Simulation summary

NiCaO2 [P4/mmm] | PBEsol | density of states within about 0.2 eV of the Fermi level: 0.594 states/eV per atom | mean Fermi velocity: 2.486 10⁵ m/s | spin polarisation near the Fermi level: -53.22 % | largest spin moment on one atom: 0.367 μB
V2Ni [I4/mmm] | r2SCAN (remark: doubtful: the cell is unstable against strain in DFT) | elastic constant C11: 225.9 GPa | elastic constant C12: 257.7 GPa | elastic constant C13: 158.5 GPa | elastic constant C33: 293.6 GPa | elastic constant C44: 48.00 GPa
Ni8In [I4/mmm], spins alternating (001) planes | r2SCAN | volume: 11.4 Å³ per atom
PtRuHf2 [Pmmm] | r2SCAN | density of states within about 0.4 eV of the Fermi level: 0.711 states/eV per atom
SnV6Sb [Pm-3] | r2SCAN | Poisson's ratio (Hill average): 0.345 | longitudinal speed of sound in a polycrystal: 5.893 km/s | transverse speed of sound in a polycrystal: 2.863 km/s | elastic Debye temperature: 389.4 K
ZrNaPO5 [C2/c] | PBEsol | volume: 12.8 Å³ per atom
Sc2SbPO6 [R3m] | PBEsol | hole mass (harmonic mean over directions): 4.478 m_e | shear modulus (Hill average): 28.70 GPa | Young's modulus (Hill average): 77.80 GPa | Poisson's ratio (Hill average): 0.356 | longitudinal speed of sound in a polycrystal: 5.724 km/s
Mg3S2Te [P-3m1], -3% uniaxial strain along [11-20], other dimensions held | PBE0 | calculated band gap: 1.28 eV
MnCsBr3 [Pm-3m] | r2SCAN | net magnetic moment: 0.00 μB per atom
Ca4P2BrI [R-3m] | r2SCAN | formation energy: -1.77 eV per atom
Zr3MgC2 [P63/mmc] | PET-OMat-S (machine-learned potential) (remark: without LO-TO splitting) | highest zone-center phonon frequency: 567 cm⁻¹
Ni2VTa3 [Fmm2] | PBEsol | formation energy: -0.18 eV per atom
C28H14I2N4 [P-1] | M06-SX | calculated smallest direct gap: 0.504 eV
FeRe3Hf2 [R-3m] | r2SCAN | density: 16.34 g/cm³ | mean distance to the nearest neighbour: 2.739 Å | lattice constant a: 5.191 Å | lattice constant c: 12.69 Å | mean distance from the Re site to its 6 nearest neighbours: 2.595 Å
KLi2ICl2 [I-42m] | LDA | mean electron effective mass: 0.50 electron masses
AlNi3U2 [P63/mmc] | PBEsol+SOC (remark: doubtful) | density of states within about 0.4 eV of the Fermi level: 1.879 states/eV per atom | largest spin moment on one atom: 0.558 μB | largest orbital moment on one atom, in size: 0.431 μB